harmonic transition-state theory on RPBE//rev-vdW-DF2 predicts that the reaction Al(C2H5)(Cp)* → Al(C2H5)* + (Cp)* on Al-terminated θ-CuAl2(001) (remark: the saddle has no imaginary mode on a rigid slab) has a log10 of the site-normalized backward rate constant in s⁻¹ at unit coverages, 300 °C of 7.8.

harmonic transition-state theory on RPBE//rev-vdW-DF2 predicts that SiH3I(ads) → SiH2I(ads) + H(ads) on Si-terminated IrSi(011) (axes b < a < c) (remark: the saddle has no imaginary mode on a rigid slab; it probably has a faster way to split; the saddle is mainly another motion than the bond's breaking) has a log10 of the site-normalized backward rate constant in s⁻¹ at unit coverages, 300 °C of -0.4 and a log10 of the reactive sticking probability at 300 °C of -5.4.

harmonic transition-state theory on rev-vdW-DF2 gives Mo(C2H4)I3* → MoI3* + C2H4* on Mo(110) (remark: this method missed its lab check on barriers; a bond is so stretched that an adsorbate may be little more than its pieces; the barrier may be far too high, as the path may not begin at the reactant's lowest pose; only an estimate, as no saddle converged) a log10 of the site-normalized backward rate constant in s⁻¹ at unit coverages, 300 °C of 4.8.

harmonic transition-state theory on RPBE//rev-vdW-DF2 gives the reaction Co(CH2CHCH2)(CO)3* → Co(CH2CHCH2)(CO)2* + CO* on Co/Si-terminated CoSi(100) precovered with 3.8 CO per nm² (1.56 nm² cell) (remark: an adsorbed state may be short-lived; the barrier may be too high, as the path starts above the reactants' lowest state; an earlier saddle may be higher) a log10 of the site-normalized backward rate constant in s⁻¹ at unit coverages, 300 °C of -7.5.